Within r²SCAN, a S atom occupying a Te lattice site in Zr6CuTe2 (space group P31m) (substituted fraction x = 1/12) is found to have an electronic density of states near the Fermi level (within about 0.4 eV) of 0.613 states/eV per atom. Within GGA-PBEsol, BiRuF6 (space group R-3) is found to have an electronic density of states near the Fermi level (within about 0.4 eV) of 0.551 states/eV per atom, a DOS spin polarization near E_F of -82.95 % and a maximum local spin moment of 0.683 μ_B. Within optB86b-vdW, Ni substituting for Cu in TiCu2Al (space group Fm-3m) (1 in 16) is found to have an electronic density of states near the Fermi level (within about 0.4 eV) of 0.440 states/eV per atom. TiFe4In (space group F-43m) was studied in LDA (remark: doubtful), where its electronic density of states near the Fermi level (within about 0.4 eV) equals 0.881 states/eV per atom, its DOS spin polarization near E_F equals -7.32 % and its maximum local spin moment equals 1.775 μ_B.